We ran r2SCAN ΔSCF on r2SCAN+rVV10 geometries on an O atom (in a molecule with no bond to the surface; bonded to C and Si; accepting an H bond from O; one of 2 alike) of intact adsorbed Si(nPr)(OMe)3 on amorphous SiO₂ bearing 4.1 OH groups per square nanometer (0.69 nm⁻² coverage) (remark: not checked against measurements; one small patch, and a learned potential made the glass; the surface is metastable, as it has a lower form) and found that its core-level O 1s binding-energy shift (relative to O bonded to C and Si in gaseous Si(nPr)(OMe)3) is 0.32 eV.
We ran TASK on a near-interface oxygen vacancy in the a-HfO₂/a-SiO₂ stack with 2 La substituted for 2 Hf next to the vacancy (in the amorphous HfO₂, 5.5 Å away from interface 1) (remark: one site in one model; shallow levels aren't counted; includes a wider rearrangement of the stack) and found that its stable charge state at the a-HfO₂ VBM is 0.00 e and its stable charge state with the Fermi level at the conduction band minimum of a-HfO₂ is -2 e.